Calculated properties

Task: estimate the r²SCAN+rVV10 result for one NO molecule in densified non-crystalline SiO2 (one amorphous cell, at its Si8O8 ring bottleneck, nearest atom 1.68 Å from the center in the gas-free matrix, minimum penetrant–matrix distance N–O 2.36 Å) (remark: the glass is a bond-switching model; the search can miss sites where the gas takes an electron or reacts; a lower path may be missing).
Answer: hop distance over the barrier 6.2 Å, maximum net displacement of a glass atom in the jump over the barrier 1.0 Å, single-hop migration barrier from the shallower site (coarser settings) 0.55 eV and migration energy Em for that individual jump from its deeper side, computed with coarser settings 1.54 eV

Q: What does r²SCAN+rVV10 give for one Xe atom in Si32P4O74 supercell representing PSG with Si/P = 8 (diffusion bottleneck of a single cell, in an Si11P1O12 ring, centered 2.09 Å from the closest atom of the guest-free glass, closest contact d(Xe–O) = 2.76 Å) (remark: the glass is a bond-switching model)?
A: The hop distance over the barrier is 8.7 Å, the maximum net displacement of a glass atom in the jump over the barrier is 0.3 Å, the single-hop migration barrier from the shallower site (coarser settings) is 2.18 eV and the migration energy Em for that individual jump from its deeper side, computed with coarser settings is 2.41 eV.